DFT results

* orthorhombic Ba2ZrO3 (Immm), (001)-oriented surface: r²SCAN (remark: on (001), next to Ba and O) H2 dissociation barrier starting from the gas-phase molecule at the r2SCAN level 0.196 eV, r2SCAN dissociative adsorption energy of H2 (adjacent fragments) 0.18 eV, transition-state energy ETS for dissociative adsorption of H2 (r²SCAN) 0.20 eV
* A-Gd2O3, (01-11)-oriented surface: r²SCAN (remark: on (01−11), next to Gd and O) H2 dissociation barrier starting from the gas-phase molecule at the r2SCAN level 0.15 eV, r2SCAN H2* dissociation barrier 0.24 eV, transition-state energy ETS for dissociative adsorption of H2 (r²SCAN) 0.15 eV, r2SCAN dissociative adsorption energy of H2 (adjacent fragments) -0.03 eV
* monoclinic Ge4Te3Se (P2/c), (010)-oriented surface: r²SCAN (remark: on (010), next to Ge and Te) H2 dissociation barrier starting from the gas-phase molecule at the r2SCAN level 1.545 eV, r2SCAN dissociative adsorption energy of H2 (adjacent fragments) 1.21 eV, transition-state energy ETS for dissociative adsorption of H2 (r²SCAN) 1.54 eV
* rhombohedral Fe8Ga (R-3), (10-11)-oriented surface: r²SCAN (remark: on (10−11), with the saddle 0.16 eV below the gas) H2 dissociation barrier starting from the gas-phase molecule at the r2SCAN level 0 eV
* trigonal Ti3Ga2C2 (P-3m1), (0001)-oriented surface: r²SCAN (remark: on (0001), next to Ga) H2 dissociation barrier starting from the gas-phase molecule at the r2SCAN level 0.84 eV, transition-state energy ETS for dissociative adsorption of H2 (r²SCAN) 0.84 eV, r2SCAN dissociative adsorption energy of H2 (adjacent fragments) -0.41 eV
* chalcopyrite AgInSe2 (I-42d), (102)-oriented surface: r²SCAN (remark: on (102), next to In and Se) H2 dissociation barrier starting from the gas-phase molecule at the r2SCAN level 0.627 eV, r2SCAN H2* dissociation barrier 0.68 eV, transition-state energy ETS for dissociative adsorption of H2 (r²SCAN) 0.63 eV, r2SCAN dissociative adsorption energy of H2 (adjacent fragments) -0.01 eV
* tetragonal Ti4ON (I41md), (101)-oriented surface: r²SCAN (remark: on the Ti3O side of (101), with the saddle 0.25 eV below the gas) H2 dissociation barrier starting from the gas-phase molecule at the r2SCAN level 0 eV
* ThCu4Al8 (I4/mmm), (101) surface: r²SCAN (remark: on the first side of (101), next to Al and Th) H2 dissociation barrier starting from the gas-phase molecule at the r2SCAN level 0.244 eV, r2SCAN H2* dissociation barrier 0.41 eV, transition-state energy ETS for dissociative adsorption of H2 (r²SCAN) 0.24 eV, r2SCAN dissociative adsorption energy of H2 (adjacent fragments) -0.44 eV
* Cu2CdGeTe4 (I-42m), (110) surface: r²SCAN (remark: on (110), next to Cu) H2 dissociation barrier starting from the gas-phase molecule at the r2SCAN level 0.601 eV, r2SCAN H2* dissociation barrier 0.79 eV, transition-state energy ETS for dissociative adsorption of H2 (r²SCAN) 0.60 eV
* monoclinic FeTh3I3 (P21/m), (001)-oriented surface: r²SCAN (remark: on (001), next to Th) H2 dissociation barrier starting from the gas-phase molecule at the r2SCAN level 0.143 eV, r2SCAN dissociative adsorption energy of H2 (adjacent fragments) -0.77 eV, transition-state energy ETS for dissociative adsorption of H2 (r²SCAN) 0.14 eV
* tetragonal Sc4TiN5 (I4/mmm), (110)-oriented surface: r²SCAN (remark: on (110), next to N and Sc) H2 dissociation barrier starting from the gas-phase molecule at the r2SCAN level 0.483 eV, r2SCAN H2* dissociation barrier 0.57 eV, transition-state energy ETS for dissociative adsorption of H2 (r²SCAN) 0.48 eV, r2SCAN dissociative adsorption energy of H2 (adjacent fragments) 0.31 eV
* orthorhombic Sc3TaN4 (Cmmm), (010)-oriented surface: r²SCAN (remark: on the ScTaN2 side of (010), next to Ta) H2 dissociation barrier starting from the gas-phase molecule at the r2SCAN level 0.496 eV, r2SCAN H2* dissociation barrier 0.62 eV, transition-state energy ETS for dissociative adsorption of H2 (r²SCAN) 0.50 eV